Calculated properties

calcium scandium oxide (Pnma) by DFT (r2SCAN) => net moment 0.0 μB/atom
NaBO2 (I-42d) by hybrid DFT (HSE06) => net moment 0.0 μB/atom